Within the mean of r2SCAN and BEEF-vdW, O2 on O/Rh(111) (3/8 ML O*, adjacent to the pair) is found to have an O2 dissociation barrier height of 0.28 eV, a dissociative adsorption energy of O2 of -2.04 eV and a work function of the surface before the arrival of O2 of 6.17 eV.